DFT results

Ca$_{2}$PaPuO$_{8}$ (Cmmm)
functional: r²SCAN
energy above the convex hull: 68 meV/atom
energy of cohesion: 6.21 eV per atom
mass density: 6.37 g cm⁻³
DFT+SOC formation energy: -3.224 eV per atom

ZrTaAg (P4/nmm)
functional: r²SCAN
mean atoms-in-molecules (AIM) charge on Zr: 1.14 e
mean atoms-in-molecules (AIM) charge on Ta: -0.44 e
mean atoms-in-molecules (AIM) charge on Ag: -0.70 e

Ni$_{5}$Ga$_{6}$ (Immm)
functional: r²SCAN
volume-normalized absorption cross section of a small nanosphere in water (400–700 nm): 21 μm²/μm³
volume-normalized absorption cross section of a small nanosphere in water (700–1350 nm): 7.1 μm²/μm³

ScTiNiSi$_{2}$ (C2/m)
functional: r²SCAN
CIELAB lightness L*: 76
colour parameter a*: -1
b* value: 5
CIELAB chroma C*: 5